formula & symmetry & theory & calculated min. direct gap [eV] \\
\hline
Br$_4$K$_2$Sn & C2/m & GW (G0W0@PBEsol) & 4.001 \\